Simulation summary

Sr2Cr2OSe2F2 [I4/mmm], at 12 GPa by PET-OMat-S (machine-learned potential) -> V/N 15.9 A^3/atom